{"formula": "clean Ge(111)-(2×2) with adatoms", "case": "reaction SiF4(g) → SiF3* + F* (dissociative adsorption; SiF3 goes to the Ge rest atom and F to the Ge adatom) at an adatom and the nearest rest atom (bare Ge and bare Ge), 1.66 nm² cell", "xc": "transition-state theory on HSE06-D3(BJ)//r²SCAN+rVV10", "remark": "r2SCAN+rVV10 missed its lab check on barriers; a higher saddle may lie on the way", "log10 of the rate of crossing the barrier in s⁻¹ (from the gas at 1 Torr, per free site, 300 °C)": -1.8, "log10 of the rate of crossing the barrier in s⁻¹ (from the gas at 1 Torr, per free site, 400 °C)": -1.2, "log10 of the rate of crossing the barrier in s⁻¹ (from the gas at 1 Torr, per free site, 500 °C)": -0.8, "log10 of the rate constant of crossing the barrier in s⁻¹ (from the adsorbed state, 300 °C)": 5.7, "log10 of the rate constant of crossing the barrier in s⁻¹ (from the adsorbed state, 400 °C)": 6.5, "log10 of the rate constant of crossing the barrier in s⁻¹ (from the adsorbed state, 500 °C)": 7.2}
{"formula": "In-Zn-O in the amorphous phase (In:Zn at. ratio 1:2)", "case": "O atom (neighbours Zn at 2.00 Å (which has 4 O), In at 2.12 Å (5 O), In at 2.17 Å (5 O), In at 2.42 Å (6 O); 2.68 Å from the defect) at an O vacancy (charge +2; the missing O was bonded to 2 In and 2 Zn; nearest metals Zn at 2.2 Å, Zn at 2.7 Å, In at 2.8 Å, In at 3.0 Å and Zn at 3.1 Å)", "xc": "r²SCAN with a full core hole", "remark": "such values missed their lab check; a learned potential made the glass", "shift of the onset of the O K-edge absorption (relative to the same atom without the defect) [eV]": 0.12, "shift of the centroid of the O K-edge absorption (relative to the same atom without the defect) [eV]": 0.09}